Computed values

r2SCAN meta-GGA predicts that interstitial W in Ga3AlP4 in P-43m (an ordered alloy) has a distance from the W atom to its nearest neighbour, Ga (charge +3) of 2.60 Å, a distance from the W atom to its nearest neighbour, Ga (charge +2) of 2.53 Å, a distance from the W atom to its nearest neighbour, Ga (charge +1) of 2.54 Å and a distance from the W atom to its nearest neighbour, Ga (charge 0) of 2.51 Å.